orthorhombic MnNi₅ (space group Cmmm) / DFT (PBEsol) / density of states within about 0.2 eV of the Fermi level 1.179 states/eV per atom / spin polarisation near the Fermi level -20.34 % / largest spin moment on one atom 3.071 μB / magnetocrystalline anisotropy (positive for an easy axis) 0.013 meV/atom / magnetocrystalline anisotropy per volume (positive for an easy axis) 0.191 MJ/m³ / orbital moment of the most magnetic element 0.012 μB